First-principles data

At the DFT-LDA level, a sheet of NbSSe [P63mc] (3 layers) shows a density of states N(E) averaged over approximately EF ± 0.2 eV of 0.906 states/eV per atom. According to DFT (PBE), Al2GaInO6 [R3] has a lattice parameter a of 5.083 Å and a lattice parameter c of 13.58 Å. According to DFT (PBE), the neutral Vac_Si defect (site 6 of 6) in NiSi8Ti7 [Cm] (simulation box of 32 atoms) has a computed gap between the highest occupied and lowest unoccupied levels of 0.000 eV. According to LAK, Ta3Nb3HgSn [R3] (remark: doubtful: it includes the strain energy of another functional's geometry) has a formation energy from the elements of 0.15 eV/atom.